Simulation summary

| Compound | Symmetry | System | Theory | Remark | Result |
|---|---|---|---|---|---|
| K2OsO2Br3Cl | Fmm2 | - | DFT-PBEsol | doubtful | mean electron mass 0.84 m_e |
| orthorhombic Al4GaN5 | Immm, no. 71 | (001) in-plane biaxial strain of -1.2% | DFT-PBEsol | - | volume 8.3 Å³/atom |